bare Cu(111), reaction HfCl4 → HfCl3* + Cl* at a full inhibitor layer of acetic acid (bound by AcOH → C2H3O2* + ½ H2; 6.7 per nm²), 1.48 nm² cell, gas at 10 Pa | transition-state theory on optB88-vdW//r2SCAN+rVV10 (remark: not checked against measurements; from a constrained structure, not a true saddle; the inhibitors move aside, over an unknown barrier; the top may be a constrained point on the way into the layer; with estimated vibrations) | log10 of the net rate per site in s⁻¹ at 150 °C, ignoring competing reactions: 4.2 | log10 of the net rate per site in s⁻¹ at 250 °C, ignoring competing reactions: 4.1 | log10 of the net rate per site in s⁻¹ at 350 °C, ignoring competing reactions: 2.3
amorphous Al2O3 with 7.2 OH per nm², inhibitor layer of 1-octanethiol (bound by OctSH + OH* → C8H17S* + H2O), 1.11 nm² cell | optB88-vdW//r2SCAN+rVV10 (remark: r2SCAN+rVV10 missed its lab check on layers' densities and losses; one patch of a glass that a learned potential made; the slab has a lower form) | differential reaction energy per molecule between coverages of 0 and 0.9 nm⁻²: -0.52 eV | differential reaction energy per molecule between coverages of 0.9 and 1.8 nm⁻²: -0.39 eV | differential reaction energy per molecule between coverages of 1.8 and 2.7 nm⁻²: -0.35 eV | differential reaction energy per molecule between coverages of 2.7 and 3.6 nm⁻²: -0.55 eV
Cu2O(100) with a bridging OH density of 5.6 nm⁻², as a model of the native oxide on Cu, reaction O-H* + Ru(tmm)(CO)3 → O-Ru(CO)3(tmm·H)* (Ru(tmm)(CO)3 = tricarbonyl(trimethylenemethane)ruthenium) at a full inhibitor layer of 3-hexyne (bound by hexyne + H* → C6H11*; 2.8 per nm²), less one molecule per cell,, supercell area 1.43 nm², p_gas = 10 Pa | transition-state theory on r2SCAN+rVV10 (remark: not checked against measurements; the product can fall back, so it assumes a further step that takes 1 s; with estimated vibrations) | log10 of the net rate per site in s⁻¹ at 150 °C, ignoring competing reactions: -13.3 | log10 of the net rate per site in s⁻¹ at 250 °C, ignoring competing reactions: -13.4 | log10 of the net rate per site in s⁻¹ at 350 °C, ignoring competing reactions: -13.4
reaction Ni(PF3)4* → Ni(PF3)3* + PF3* on Ni-terminated δ-Ni2Si(100) (axes b < a < c) | r2SCAN+rVV10//rev-vdW-DF2 (remark: the same calculation in rev-vdW-DF2 missed its lab check; the barrier may be too low, as DFT didn't follow the whole path; no saddle, as the path falls straight to the products; a reactant or product has no intact minimum; the top lies below the separated reactants or products) | maximum energy along the proposed reaction path, relative to the adsorbed reactant: -0.13 eV | highest energy on the proposed pathway, relative to the vapor-phase reactant: -0.96 eV
amorphous multicomponent oxide with In, Ga and Zn cations in a mole ratio of 1:1:2, Zn atom (with a share of the trapped electrons; neighbours O at 1.96, 2.01 and 2.10 Å; nearest metal In at 2.75 Å; 1.94 Å from the defect) at an O vacancy holding one H (charge -1; as H on metal; the missing O was bonded to 2 In and 2 Zn; nearest metals In at 1.7 Å, Zn at 1.9 Å, Zn at 2.0 Å, Zn at 2.6 Å and Zn at 3.3 Å) | HSE06 on r2SCAN geometries (remark: such values missed their lab check; a learned potential made the glass; it may ionize in a larger cell; metals trap two of the electrons, and in HSE06 such forms are almost never as stable as charge +1; includes a lasting rearrangement of the glass) | nuclear quadrupole coupling constant C_Q of ⁶⁷Zn: 14.0 MHz | η (EFG): 0.73
monoclinic zirconium oxide, silicon on the zirconium site, charge +1, spin 1/2, about C1 symmetry, nucleus: Si with 4 O at 1.62 to 1.70 Å, part of the defect, 3.35 Å from the atom with the most spin | HSE06 hybrid DFT (remark: the isotropic part lacks core polarization) | eigenvalue of A(²⁹Si) closest to zero: 0.12 MHz | ²⁹Si principal hyperfine coupling constant (intermediate in magnitude): 1.28 MHz | silicon-29 hyperfine interaction along the principal axis of strongest coupling: 1.32 MHz
pair of neutral Zn and Kr atoms in vacuum, collision: head-on, energy: CM frame, electronic state: lowest found | scalar-relativistic ωB97M-V (remark: not checked against measurements) | internuclear separation at closest approach for E = 1000 eV: 0.596 Å | internuclear separation at closest approach for E = 3000 eV: 0.414 Å
Nb3Al2N (P4132, #213), crystal structure from r2SCAN | HSE06 + Boltzmann transport with a constant mean free path (remark: the same calculation in r2SCAN missed its lab check) | weak-field ordinary Hall coefficient at 295 K: 16.1 ×10⁻¹⁰ m³/C
a 5-atom Ta cluster on bare TiN(100), unreacted with the surface | RPBE (remark: the same calculation in r2SCAN+rVV10 missed its lab check; the program warned about an electronic state) | energy of the heaped or upright form less the flat-lying form: -0.44 eV
amorphous InGaZnO4, 96 O atoms, defect-free, quenched sample 4 | r2SCAN meta-GGA (remark: not checked against measurements; a learned potential made the glass) | site-averaged initial-state O 1s core-electron binding energy (CEBE) shift in the 1 In + 1 Ga + 1 Zn coordination environment (13 sites, zero at the mean of all O): -0.11 eV | site-averaged initial-state O 1s core-electron binding energy (CEBE) shift in the 1 In + 1 Ga + 2 Zn coordination environment (6 sites, zero at the mean of all O): 0.58 eV
gaseous C2H2, name: acetylene | binary-encounter-Bethe (BEB) theory on Hartree-Fock orbitals with an ωB97M-V threshold (remark: not checked against measurements) | peak position of the electron-impact ionization cross section: 72 eV
amorphous multicomponent oxide with In, Ga and Zn cations in a mole ratio of 1:2:1, O atom (bonded to 2 In and 2 Zn; 3.38 Å from the defect) at an O vacancy holding one H (charge -1; as H on metal; the missing O was bonded to 1 In, 2 Ga and 1 Zn; nearest metals Ga at 1.8 Å, In at 2.0 Å, In at 2.2 Å, Zn at 2.5 Å and In at 3.2 Å) | LAK on r2SCAN geometries (remark: such values missed their lab check; a learned potential made the glass; the structure isn't a minimum in HSE06; metals trap two of the electrons, and in HSE06 such forms are almost never as stable as charge +1; the sign means little, as η is near 1) | nuclear quadrupole coupling constant C_Q of ¹⁷O: -1.67 MHz
diffusion of the Al vacancy along the coincidence interface of NiAl(110) with Ta-terminated WC-type TaN(0001), domain-matched at 13:20 surface unit cells, 16.1° twist, TaN carrying strains of 1.5% and -0.6% | r2SCAN meta-GGA (remark: this method missed its lab check; an idealized interface; may depend on the cell's width) | activation energy for migration along [001]: 2.50 eV | activation energy for migration along [1-10]: 2.50 eV | lowest activation energy for migration along the boundary minus that in the bulk: 0.51 eV | migration barrier in the easiest direction minus the bulk's, plus the segregation energy: -0.84 eV
IrSi (iridium monosilicide) (Pnma, #62), bound N–vacancy pair, with the vacancy on the Si site,, N next to 4 Ir, host Ir displaced off the lattice sites, including the vacancy's formation, N taken from N2 gas, removed Si referred to the pure element | r2SCAN meta-GGA (remark: not checked against measurements) | heat of solution without zero-point correction: 4.26 eV | heat of solution with zero-point correction: 4.29 eV
InF3 (01-12) surface, ligand transfer F* + BCl3 → Cl* + BFCl2, which hands Cl to a top In atom (originally bonded to 6 F; already with 1 Cl in place of as many F), 1.17 nm² surface cell | r2SCAN+rVV10 | length of the newly formed Cl-In bond in the product: 2.46 Å
Ti2N (dititanium nitride) (P42/mnm, #136), vacancy-mediated migration of manganese, Ti-site substitutional–vacancy pair, vacancy also on the Ti site | RPBE on r2SCAN geometries | magnetic moment of Mn in the lowest-energy state: 2.33 μ_B
amorphous multicomponent oxide with In, Ga and Zn cations in a mole ratio of 10:1:1, In atom (bonded to 6 O at 2.12 to 2.38 Å), quenched structure 2, no defects | r2SCAN with semicore states (remark: such values missed their lab check, which had only other elements; a learned potential made the glass) | ¹¹⁵In quadrupolar coupling constant C_Q: -154 MHz
monoclinic hafnium dioxide, carbon–strontium complex (C_O–Sr_Hf), charge -1, at a 3-fold site of O, C1 symmetry, atom: the defect's C, with 1 O and 2 Hf as neighbours | r2SCAN meta-GGA | Einstein frequency along the stiffest axis (all other atoms fixed): 793 1/cm | Einstein wavenumber along the intermediate principal axis (all other atoms fixed): 566 1/cm | ν̃_E (softest axis, all other atoms fixed): 379 1/cm
gaseous TiCp(NH2), name: amido(cyclopentadienyl)titanium | ωB97M-V without VV10//ωB97X-D3(BJ) | molecular dipole moment: 0.31 D
bare RuAl(110) surface, C atom (bonded to 2 H, C and S) of intact adsorbed BuSH, adsorption density 1.00 nm⁻² | r2SCAN on r2SCAN+rVV10 geometries (remark: at best metastable, as a reacted form is lower) | Bader atomic charge q(C) in the electronic ground state: -0.09 e | final-state Bader charge of C, including the core-hole charge: -1.08 e | Bader electrons gained by the adsorbate upon core-hole creation (overestimates the charge transfer): 0.71
zinc blende boron monophosphide (F-43m, #216), molybdenum on the boron site, charge state -1, free-carrier scattering neglected, defect concentration 1 × 10²⁰ cm⁻³ | HSE06 (partly with r2SCAN force constants) + T-matrix and Boltzmann transport (remark: the same calculation in r2SCAN missed its lab check on dopants that give free carriers; from a small supercell, whose images affect the defect strongly) | LTC at room temperature with a 20 nm boundary MFP: 26.1 W m⁻¹ K⁻¹ | LTC at room temperature with a 100 nm boundary MFP: 54.9 W m⁻¹ K⁻¹ | LTC at room temperature with a 1000 nm boundary MFP: 86.0 W m⁻¹ K⁻¹
the reaction Ti(C6H6)* → Ti(cyclo[CCHCHCHCHCH])* + H* on Si-terminated C49-TiSi2(021) (axes a < c < b) | optB88-vdW//rev-vdW-DF2 (remark: the same calculation in rev-vdW-DF2 missed its lab check) | activation energy (Ea) relative to the adsorbed reactant state: 2.09 eV
InP (indium monophosphide), tellurium on the phosphorus site, charge state +1, free-carrier scattering neglected, defect concentration 1 × 10²⁰ cm⁻³ | PBEsol (partly with r2SCAN force constants) + T-matrix and Boltzmann transport (remark: the same calculation in r2SCAN missed its lab check on dopants that give free carriers; the defect's scattering is probably a little low) | κL (300 K, defect IFC perturbation only): 29.4 W m⁻¹ K⁻¹
gaseous Ru(chd)(CO)2⁺, cation of: dicarbonyl(1,3-cyclohexadiene)ruthenium | ωB97M-V//ωB97X-D3(BJ) | spin degeneracy of the electronic ground state: 2
gaseous MoOCl(OMe), name: chloro(methoxo)oxomolybdenum | ωB97M-V//ωB97X-D3(BJ) | Mo 4d component of the MO hosting the attached electron after geometry relaxation of the anion: 70 % | Mo 5s component of the MO hosting the attached electron after geometry relaxation of the anion: 25 % | root-mean-square radius of the excess electron's orbital at the optimized anion geometry: 1.6 Å
the gas-phase dissociation SnEt3 → SnEt2 + C2H5 | PBE0-D3(BJ)//ωB97X-D3(BJ) (remark: not checked against measurements) | energy required to break the bond at T = 0 K: 1.52 eV
dissociative electron attachment to gas-phase MoO2F yielding F⁻ and MoO2 | B2GP-PLYP-D3(BJ)//ωB97X-D3(BJ) (remark: not checked against measurements) | thermodynamic threshold energy at 0 K: 2.52 eV
indium gallium oxide (amorphous, 1 In per 1 Ga), In atom (neighbours O at 2.05, 2.09, 2.16, 2.22 and 2.23 Å; nearest metal In at 3.29 Å; 1.92 Å from the defect) at an O vacancy (charge +2; the missing O was bonded to 3 In; nearest metals In at 1.9 Å, In at 2.3 Å, In at 2.4 Å, In at 3.1 Å and Ga at 3.2 Å) | HSE06 on r2SCAN geometries (remark: such values missed their lab check, which had only other elements; a learned potential made the glass) | ¹¹⁵In quadrupolar coupling constant C_Q: 105 MHz | η (EFG): 0.79
CuAu-ordered GaAlAs2 (P-4m2), interstitial Mg, an ordered alloy | DD-RSH-CAM (remark: a lower state may be missing; the guest may have taken a host atom's site; this method missed its lab check) | trap level Et − Ev (2+/0): 1.27 eV | trap depth Ec − Et (2+/0): 0.77 eV
the gas-phase ion-pair formation e⁻ + IrOBr → IrBr⁺ + O⁻ + e⁻ | B2GP-PLYP-D3(BJ)//ωB97X-D3(BJ) (remark: not checked against measurements) | thermodynamic threshold energy at 0 K: 12.94 eV
SiH4 adsorbed on Si-terminated MnP-type RhSi(011) (axes b < a < c) | rev-vdW-DF2 | vibrational zero-point energy change accompanying adsorption: 0.02 eV | Bader net charge Q_ads: 0.03 e | ΔΦ_ads at an area of 1.58 nm² per adsorbate: 0.03 eV | highest harmonic vibrational frequency of the adsorbate: 2124 1/cm
reaction Mo(N(CH3)2)* + O* → Mo(CH3NCH2)* + OH* on Mo(321) | rev-vdW-DF2 (remark: this method missed its lab check) | E_act vs. separately adsorbed reactants: 1.23 eV